Simulation summary

Task: estimate the r2SCAN result for VW2MnB4 (Imm2).
Answer: formation energy per atom -0.5 eV per atom

Task: estimate the DD-RSH-CAM result for wurtzite-derived Mg2PN3.
Answer: theoretical Eg^dir − Eg (DD-RSH-CAM) 0.85 eV

Task: estimate the r2SCAN+U with independent particles and r2SCAN+U's gap, where absorption reaches 1 per μm result for Sr2Ti6O13 (C2/m) (remark: by direct transitions alone, 0.06 eV above the indirect gap).
Answer: threshold energy hν for an absorption coefficient of 1 per micron 0.87 eV

Q: What does PBE0 give for Li2PbF6 (P-31m)?
A: The formation energy per atom is -2.5 eV per atom.